the reaction Ir(MeCp)(chd)* → Ir(chd)* + (MeCp)* on Ir(100) (chd: 1,3-cyclohexadiene) was studied in rev-vdW-DF2, where its Ir-C distance in the transition state (breaking bond) equals 3.27 Å, its magnitude of the transition state's imaginary frequency (rigid slab) equals 43 cm-1, its net Bader charge on the adsorbate in the transition state equals 0.15 e and its zero-point correction to the forward barrier equals -0.02 eV.